{"formula": "ordered Sc2Te1.5Se1.5", "sg": "C2, no. 5", "xc": "AM05", "remark": "doubtful: it includes the strain energy of another functional's geometry", "enthalpy of formation [eV/atom]": -1.43}
{"formula": "Sc5Ir3", "sg": "P-1", "case": "Ti substituting for Sc (site 2 of 3), 1 in 20", "xc": "MS-B86bl", "density of electronic states g(E) within roughly 0.4 eV on either side of the Fermi level [states/eV per atom]": 0.728}
{"formula": "Fe4Pt", "sg": "I4/m", "xc": "r2SCAN meta-GGA", "a-axis lattice constant [Å]": 6.595, "cell length c [Å]": 2.906, "volumetric mass density [g/cm^3]": 11.00, "average nearest-neighbour interatomic distance [Å]": 2.515, "shortest interatomic contact [Å]": 2.493}
{"formula": "Y3RhIn2Al3", "sg": "P31m, no. 157", "case": "Fe_Al defect, substituted fraction x = 1/9", "xc": "HSE06 hybrid DFT", "density of electronic states g(E) within roughly 0.4 eV on either side of the Fermi level [states/eV per atom]": 0.336, "spin polarization near the Fermi level [%]": 1.65, "total spin magnetic moment of the cell [μ_B]": 3.598, "largest single-site spin moment (m_max) [μ_B]": 3.537}
{"formula": "scheelite-type BaWO4", "case": "Bi_W defect, substituted fraction x = 1/4", "xc": "DFT-LDA", "remark": "doubtful: it includes the strain energy of another functional's geometry", "substitution energy E_sub [eV]": 8.59}
{"formula": "Sc2BiTe", "sg": "C2/m, no. 12", "xc": "r2SCAN meta-GGA", "volume [Å^3/atom]": 26.3}
{"formula": "InScTl2Se4", "sg": "P2/m, no. 10", "xc": "PET-OMat-S (machine-learned potential)", "volume [Å^3/atom]": 27.5}
{"formula": "In2Al6P5As3", "sg": "P3m1, no. 156", "case": "neutral V_P defect (site 1 of 5), 48-atom host supercell", "xc": "r2SCAN+rVV10", "largest single-site spin moment (m_max) [μ_B]": 0.108}
{"formula": "SrIrIn2", "sg": "Cmcm", "case": "(001) surface, 8.0 Å film", "xc": "DFT-LDA", "density of electronic states g(E) within roughly 0.2 eV on either side of the Fermi level [states/eV per atom]": 0.517}
{"formula": "Ga3N2P", "sg": "R3, no. 146", "xc": "HSE06 hybrid DFT", "a-axis lattice constant [Å]": 5.904, "cell length c [Å]": 16.77}
{"formula": "TiVGe", "sg": "I4/mmm", "case": "neutral Ge vacancy, 30-atom cell", "xc": "r2SCAN meta-GGA", "mean radial displacement of the defect's first coordination shell (positive outward) [Å]": 0.001, "largest displacement magnitude among host-lattice atoms [Å]": 0.038}
{"formula": "K2OsBr6", "sg": "C2/m, no. 12", "xc": "TM", "density of electronic states g(E) within roughly 0.2 eV on either side of the Fermi level [states/eV per atom]": 0.585, "spin polarization near the Fermi level [%]": -99.99, "largest single-site spin moment (m_max) [μ_B]": 1.467}
{"formula": "B2 NiAl", "sg": "Pm-3m, no. 221", "case": "Ir_Ni defect, substituted fraction x = 1/16", "xc": "DFT (PBEsol)", "substitution energy E_sub [eV]": -0.38}
{"formula": "Y3PtPd2In3", "sg": "P-62m, no. 189", "xc": "MACE-MPA-0 (machine-learned potential)", "volume [Å^3/atom]": 22.4}
{"formula": "Mn2AlO6", "sg": "P-31m, no. 162", "xc": "r2SCAN+rVV10", "net spin moment [μB/atom]": 0.56}
{"formula": "TiTa5W6", "sg": "Immm", "case": "(001) surface, 20.3 Å film", "xc": "HISS", "theoretical band gap Eg [eV]": 0.00}
{"formula": "ZrNiSi", "sg": "P4/nmm, no. 129", "xc": "PET-OMat-S (machine-learned potential)", "second-order elastic constant C44 [GPa]": 95.44, "VRH Poisson's ratio": 0.269, "longitudinal acoustic velocity (polycrystalline average) [km s⁻¹]": 6.385, "polycrystalline shear wave velocity [km s⁻¹]": 3.588, "Debye temperature from elastic constants [K]": 479.2}
{"formula": "Ti6Ga2P", "sg": "P-62m, no. 189", "case": "Ge_Ga defect, substituted fraction x = 1/6", "xc": "optB86b-vdW", "density of electronic states g(E) within roughly 0.4 eV on either side of the Fermi level [states/eV per atom]": 0.913}
{"formula": "MgZn3Si2O8", "sg": "Imm2, no. 44", "xc": "DD-r2SCANH", "theoretical width of the largest electronic gap close to EF [eV]": 5.833, "theoretical ε(lowest unoccupied) − ε(highest occupied) [eV]": 5.833}
{"formula": "SrHOI", "sg": "C2/m, no. 12", "case": "Rb_Sr defect, substituted fraction x = 1/8", "xc": "r2SCAN meta-GGA", "remark": "doubtful", "total spin magnetic moment of the cell [μ_B]": 0.333, "largest single-site spin moment (m_max) [μ_B]": 0.117}
{"formula": "Co2AuSn4", "sg": "R-3m", "case": "Cu substituting for Co, 1 in 8", "xc": "HSE06 hybrid DFT", "remark": "doubtful: it includes the strain energy of another functional's geometry", "substitution energy E_sub [eV]": -0.55}
{"formula": "Zr2Ta2WC5", "sg": "Cm, no. 8", "case": "Hf_Zr defect (site 2 of 2), substituted fraction x = 1/6", "xc": "r2SCAN meta-GGA", "substitution energy E_sub [eV]": -0.12}
{"formula": "Pd2Au2Al (101)", "sg": "I4/mmm, no. 139", "case": "slab thickness = 8.6 Å", "xc": "DFT-LDA", "theoretical band gap Eg [eV]": 0.00}
{"formula": "MgYPd2 (110)", "sg": "P4/mmm, no. 123", "case": "slab thickness = 9.5 Å", "xc": "DFT (PBEsol)", "theoretical band gap Eg [eV]": 0.00}